DFT results

formula  case  theory  remark  result
amorphous HfO₂ film surface with an areal OH density of 6.7/nm²  tetrakis(dimethylamido)hafnium adsorbed on a full inhibitor layer of butanoic acid (bound by nPrCOOH + OH* → C4H7O2* + H2O; 5.0 per nm²), 1.19 nm² cell, gas at 10 Pa  transition-state theory on optB88-vdW//r2SCAN+rVV10  not checked against measurements; one patch of a glass that a learned potential made; with estimated vibrations  log₁₀ of the equilibrium fractional surface coverage of the undissociated molecule at 250 °C, reactions excluded -6.8
amorphous SiO₂ film surface with an areal OH density of 4.1/nm²  bis(ethylcyclopentadienyl)ruthenium adsorbed on a full inhibitor layer of (dimethylamino)dimethyl(octyl)silane (bound by SiMe2(nOct)(NMe2) + H* → SiC10H23* + C2H7N; 2.8 per nm²), less one molecule per cell,, 1.45 nm² cell  transition-state theory on HSE06-D3(BJ)//r2SCAN+rVV10  not checked against measurements; a better pose may have been missed; one patch of a glass that a learned potential made; the reference layer relaxed to a lower form; the slab has a lower form; with estimated vibrations  Arrhenius activation energy of molecular desorption at 250 °C 0.78 eV; decadic logarithm of the molecular desorption rate constant in s⁻¹ at 150 °C 8.9; decadic logarithm of the molecular desorption rate constant in s⁻¹ at 250 °C 10.7; decadic logarithm of the molecular desorption rate constant in s⁻¹ at 350 °C 11.9
bare TiN(100) surface  reaction Mo(CO)6 → Mo(CO)5* + CO* at a full inhibitor layer of 3-hexyne (bound by hexyne → C6H9* + ½ H2; 2.8 per nm²), 1.78 nm² cell, gas at 10 Pa  transition-state theory on optB88-vdW//r2SCAN+rVV10  not checked against measurements; from a constrained structure, not a true saddle; its electronic state is in doubt; the product can fall back, so it assumes a further step that takes 1 s; with estimated vibrations  log10 of the net rate per site in s⁻¹ at 150 °C, ignoring competing reactions -16.5; log10 of the net rate per site in s⁻¹ at 250 °C, ignoring competing reactions -16.4; log10 of the net rate per site in s⁻¹ at 350 °C, ignoring competing reactions -16.3
clean W(110)  reaction [C6H5N]H* + Mo(NtBu)2(NMe2)2 → [C6H5N]Mo(NtBu)2(NMe2)* + HNMe2 (Mo(NtBu)2(NMe2)2 = bis(tert-butylimido)bis(dimethylamido)molybdenum) at a full inhibitor layer of aniline (bound by aniline → C6H6N* + ½ H2; 2.7 per nm²), less one molecule per cell,, 1.48 nm² cell  r2SCAN+rVV10  not checked against measurements  apparent barrier (transition state vs. separated reactants) -0.41 eV; E_a from the adsorbed state 0.84 eV; final-state energy with products adsorbed, relative to reactants at infinite separation -1.04 eV; E(separated products) − E(separated reactants) -1.65 eV